Simulation summary

| Formula | Symmetry | Theory | Strain at the best match to MgO(001) that keeps its symmetry [%] | Smallest cell that fits MgO(001) within 2% [Å²] | Strain at the best simple match to MgO(001) that keeps its symmetry [%] | Strain at the best simple match to MgO(001) [%] |
|---|---|---|---|---|---|---|
| Mn4Fe10AlB4 | P-42m | DFT (r2SCAN) | 2.1 | 150 | 2.1 | 2.1 |